First-principles data

Calculations on the reaction Ru(dmpd)* → Ru(CH3C(CH2)CC(CH2)CH3)* + H* on Ru(10-11) (dmpd: 2,4-dimethylpentadienyl) with RPBE//rev-vdW-DF2 yield a forward activation barrier from the adsorbed reactant of 0.90 eV.